In3Ga2AsSb4 in R3m
functional: r²SCAN
density of states within about 0.2 eV of the Fermi level: 0.027 states/eV per atom

cubic Hf3Sn in Pm-3n, No. 223, in the unit cell of Nb3Sn
functional: HSE
calculated band gap: 0.00 eV